Simulation summary

Compound  Case  Method  Remark  Result
gas-phase reaction InEtCl2 → InHCl2 + C2H4  -  ωB97M(2)//PBE0-D3(BJ)  not checked against measurements  H_TS − H_reactants at 298 K, single step 206.5 kJ mol⁻¹
gas-phase reaction MoMe6 + H2O → MoMe5(OH) + CH4  -  r²SCAN-D4//PBE0-D3(BJ)  not checked against measurements; the barrier from the reactants' complex may be much higher  apparent enthalpy barrier of the single step at 298 K, relative to infinitely separated reactants 37.7 kJ mol⁻¹
the gas-phase reaction SiH3(NMe2) → SiH4 + MeN=CH2  -  r²SCAN-D4//PBE0-D3(BJ)  not checked against measurements  H_TS − H_reactants at 298 K, single step 305.6 kJ mol⁻¹
gas-phase reaction Al(Me-amd)(CH3)2 → Al(CH3NC(CH2)NCH3)(CH3) + CH4  Me-amd: N,N'-dimethylacetamidinate  ωB97M-V//PBE0-D3(BJ)  this method missed its lab check on main-group barriers  transition-state enthalpy relative to reactants at 298 K, one step 252.4 kJ mol⁻¹
the gas-phase silylation SiBr4 + Si2H6 → SiH3SiBr3 + SiH3Br  -  ωB97M-V//ωB97X-D3(BJ)  not checked against measurements  ΔH‡(298 K) relative to separated reactants on the singlet surface 253.7 kJ mol⁻¹
gas-phase reaction Al(CH3CH(CH3)O)(CH3)2 + Si(OH)(CH3)(OSiH3)2 → Al(OSi(CH3)(OSiH3)2)(CH3CH(CH3)O)(CH3) + CH4  second reactant: a molecular model of a silanol beside a methyl; surface modeled: a low-k organosilicate  r²SCAN-D4//ωB97X-D3(BJ)  not checked against measurements  ΔH‡(298 K) relative to separated reactants on the singlet surface -56.2 kJ mol⁻¹
gas-phase reaction Sn(tBu)(NMe2)3 + NH3 → Sn(tBu)(NH2)(NMe2)2 + HNMe2  -  PBE0-D3(BJ)  not checked against measurements; the barrier from the reactants' complex may be much higher  apparent enthalpy barrier of the single step at 298 K, relative to infinitely separated reactants 33.9 kJ mol⁻¹; entropic term ΔS‡ of the one-step barrier at 298 K and 1 bar, measured from separated reactants -169 J/(mol K)
gas-phase oxidative addition of CH₄ to Ni(CO)₃ to form NiH(CH₃)(CO)₃  -  r²SCAN-D4//ωB97X-D3(BJ)  the same calculation in ωB97M-V missed its lab check on activation energies; a far lower saddle may exist  ΔH‡(298 K) relative to separated reactants on the singlet surface 197.8 kJ mol⁻¹
protonolysis reaction Pt(CH₂CHCH₂)₂(g) + HCOOH(g) → Pt(CH₂CHCH₂)(HCOO)(g) + CH₃CHCH₂(g)  -  PBE0-D3(BJ)//ωB97X-D3(BJ)  the same calculation in ωB97M-V missed its lab check on activation energies; part of the path wasn't followed, so the barrier may be higher  ΔH‡(298 K) relative to separated reactants on the singlet surface 41.8 kJ mol⁻¹
gas-phase reaction SiMe3(NEt2) → SiMe3(NHEt) + C2H4  -  ωB97M(2)//PBE0-D3(BJ)  not checked against measurements  H_TS − H_reactants at 298 K, single step 278.6 kJ mol⁻¹
the gas-phase reaction HfCpCl3 + C6H5OH → Hf(OC6H5)CpCl2 + HCl  second reactant: a molecular model of a phenolic hydroxyl; surface modeled: an oxidised carbon mask, or a resist  PW6B95-D3(BJ)//ωB97X-D3(BJ)  not checked against measurements  ΔH‡(298 K) relative to separated reactants on the singlet surface 20.6 kJ mol⁻¹
gas-phase reaction Zr(NMe2)3(NEt2) → ZrH(NMe2)3 + EtN=CHMe  -  CCSD(T)//PBE0-D3(BJ)  not checked against measurements; the saddle lies below the separated products  H_TS − H_reactants at 298 K, single step 152.6 kJ mol⁻¹
gas-phase reaction Al(Me-amd)(CH3)2 → AlH(CH3)2 + CH3NC(CH3)NCH2  Me-amd: N,N'-dimethylacetamidinate  CCSD(T)//ωB97M-V  the same calculation in ωB97M-V missed its lab check on main-group barriers; the saddle lies below the separated products; a bond opens before this saddle, over an unknown barrier  transition-state enthalpy relative to reactants at 298 K, one step 200.9 kJ mol⁻¹
gas-phase reaction C6H5NH2 + Si(OH)(OSiH3)3 → H2O + Si(OSiH3)3(NHC6H5)  second reactant: a molecular model of a lone silanol; surface modeled: silica  ωB97M-V//ωB97X-D3(BJ)  not checked against measurements  ΔH‡(298 K) relative to separated reactants on the singlet surface 107.3 kJ mol⁻¹
the gas-phase silylation Al(CH3)3 + SiH2Cl2 → Al(SiHCl2)(CH3)2 + CH4  -  CCSD(T)//ωB97X-D3(BJ)  not checked against measurements  ΔH‡(298 K) relative to separated reactants on the singlet surface 131.4 kJ mol⁻¹
the gas-phase reaction BCl2(NiPr2) → BHCl2 + iPrN=CMe2  -  r²SCAN-D4//PBE0-D3(BJ)  not checked against measurements  H_TS − H_reactants at 298 K, single step 192.6 kJ mol⁻¹